Within PBE, La2OS (R-3m, No. 166) is found to have a ΔEf of -2.44 eV/atom.

Li5Cl2F3 (P4/nmm) was studied in r2SCAN, where its ΔEf equals -2.68 eV/atom.